Calculated properties

r2SCAN+rVV10 run on Si substituting for Se in freestanding pentagonal-structured monolayer PdSe2 finished: most stable charge with Fermi level in mid gap = 0.00 e
HSE run on Te_Se in free-standing monolayer Janus 2H-WSSe finished: most stable charge with Fermi level in mid gap = 0.00 e, only stable charge = 0.00 e
rev-vdW-DF2 run on Ru on B's site in free-standing monolayer h-BN finished: most stable charge with Fermi level in mid gap = 0.00 e
HSE run on free-standing GaS monolayer with an N adatom finished: most stable charge with Fermi level in mid gap = 0.00 e, highest stable charge = 1 e, lowest stable charge = -1 e
r2SCAN+rVV10 run on Ni on W's site beside an adatom of H in free-standing monolayer 2H-WSe2 finished: most stable charge with Fermi level in mid gap = 0.00 e
rev-vdW-DF2 run on Sc on Hf's site in free-standing monolayer 1T-HfS2 finished: most stable charge with Fermi level in mid gap = -1 e
r2SCAN+rVV10 run on substitutional Si on the Sn site in a freestanding puckered SnS monolayer finished: most stable charge with Fermi level in mid gap = 0.00 e
dielectric-dependent range-separated hybrid r2SCAN run on Mo-substitutional P in freestanding ML 2H-MoS2 finished: most stable charge with Fermi level in mid gap = 0.00 e, highest stable charge = 1 e, lowest stable charge = -1 e